L12 Cu<sub>3</sub>Pd | MEAM (force field) | ΔH<sub>mix</sub> from the Fm-3m end members Pd and Cu -143.1 meV/atom
L10 CuPd | PBE (remark: doubtful: the cell and its end members may not have kept one structure) | ΔH<sub>mix</sub> from the Fm-3m end members Pd and Cu -119.3 meV/atom